Calculated properties

Q: What does DFT-r2SCAN give for triclinic HfMn3Fe3Si4Ge2 [P1] (remark: not the ground state)?
A: The net moment is 0.87 μB per atom.

Q: What does DFT-PBEsol give for rhombohedral FePd [R-3m]?
A: The net moment is 1.60 μB per atom.
Experiment gives FePd (disordered fcc, Fm-3m) a saturation moment per atom of 1.5 μB (298 K, atomically disordered).

Task: estimate the DFT-r2SCAN result for the (100) surface of Mn2Fe2Co [C2/m] (11.5 Å film).
Answer: net moment 2.38 μB per atom

Q: What does rVV10 give for a sheet of MnFePBr [Pmm2] (3 layers)?
A: The net moment is 0.98 μB per atom.

Q: What does DFT (LDA) give for 2H-VS2?
A: The net moment is 0.19 μB per atom.

Q: What does DFT-PBEsol give for fcc Ni (remark: doubtful)?
A: The net moment is 0.59 μB per atom.
When it is measured, the saturation moment per atom is 0.606 μB (extrapolated to 0 K).

Q: What does DFT-r2SCAN give for the (100) surface of rutile VO2 [P42/mnm] (13.7 Å film)?
A: The net moment is 0.33 μB per atom.

Q: What does PBE+U give for an atomically thin sheet of monoclinic CoNiBr4 [C2/m] (2 monolayers)?
A: The net moment is 0.83 μB per atom.

Q: What does DFT-r2SCAN give for perovskite KNiF3 [Pm-3m]?
A: The net moment is 0.40 μB per atom.

Q: What does DFT-PBEsol give for the (11-20) surface of CoAg [R-3m] (5.3 Å film)?
A: The net moment is 0.89 μB per atom.

Task: estimate the DFT-PBE result for the (110) surface of B2 HfCo [Pm-3m] (6.7 Å film).
Answer: net moment 0.00 μB per atom

Task: estimate the DFT-PBE result for the (11-20) surface of MgFeB4 [P6/mmm] (7.5 Å film).
Answer: net moment 0.14 μB per atom

Q: What does DFT-PBEsol give for the (110) surface of CoAg2Cu [P4mm] (7.7 Å film)?
A: The net moment is 0.42 μB per atom.

Task: estimate the DFT-PBE result for cubic Mg3NiO4 [Pm-3m] (remark: not the ground state; doubtful).
Answer: net moment 0.15 μB per atom

Task: estimate the DFT-PBEsol result for FePtNi2 [Pmmm].
Answer: net moment 1.09 μB per atom

Task: estimate the DFT-PBE result for the (001) surface of MoCrSi2 [P21] (14.1 Å film).
Answer: net moment 0.20 μB per atom